Simulation summary

| compound | system | functional | remark | result |
|---|---|---|---|---|
| a Si dangling bond (backed by two Si and one Ge) near the interface of HfO2/SiO2 on Si0.5Ge0.5(001) strained to Si | 0.6 Å into the Si0.5Ge0.5 from interface 4, the lower (001) face of Si0.5Ge0.5 against SiO2 | DFT-HSE06 | one site in one model; this method failed its lab check on Si and SiC | vertical CTL from q = 0 to q = -1 with respect to the Si0.5Ge0.5 VBM 0.65 eV; E(q = -1, geometry of q = 0) − E(q = -1, relaxed geometry) 0.35 eV; vertical CTL from q = -1 to q = 0 with respect to the Si0.5Ge0.5 VBM -0.14 eV; E(q = 0, geometry of q = -1) − E(q = 0, relaxed geometry) 0.43 eV; ΔQ (0/-1) 3.1 amu^½ Å |
| SiO2/Si0.5Ge0.5(001) strained to Si | Si dangling bond (backed by two Si and one Ge, a model of the Pb1 centre) near the interface, within Si0.5Ge0.5, 1.0 Å from interface no. 1 | DFT-HSE06 | one site in one model; one charge is only metastable; this method failed its lab check on Si and SiC | vertical CTL from q = +1 to q = 0 with respect to the Si0.5Ge0.5 VBM 0.01 eV; E(q = 0, geometry of q = +1) − E(q = 0, relaxed geometry) 0.36 eV; ΔQ (+1/0) 3.1 amu^½ Å |